DFT results

r2SCAN gives a BiIn(101) slab (P4/nmm) (3.5 Å thick) (remark: doubtful: it includes the strain energy of another functional's geometry) a surface energy of 0.35 J/m².
PET-OMAD-S (machine-learned potential) predicts that a Zn2CdSe3(10-10) slab (P31m) (12.2 Å thick) has a surface energy of 0.31 J/m².
PBEsol gives a HgAg2GeSe2Te2(110) slab (Fmm2) (15.3 Å thick) a surface energy of 0.25 J/m².
MS1 predicts that a two-dimensional crystal of PbCN2 (Pnma) (2 layers thick) has an ionization potential of 4.47 eV.